Simulation summary

Q: What does MS2 give for Ga₂Al₂S₂TeSe₃ [P1, No. 1] (remark: doubtful: it includes the strain energy of another functional's geometry)?
A: The ΔH_f is -0.8 eV atom⁻¹.

Task: estimate the MACE-MPA-0 (machine-learned potential) result for ordered PdIn₀.₅Al₀.₅ [P6₃/mmc, No. 194].
Answer: ΔH_f -0.6 eV atom⁻¹

Q: What does r2SCAN give for Ca₂ZnF₆ [P3̄m1, No. 164]?
A: The ΔH_f is -3.5 eV atom⁻¹.

Task: estimate the PBEsol result for Rb₂TeCl₄I₂ [I4/m, No. 87].
Answer: ΔH_f -1.2 eV atom⁻¹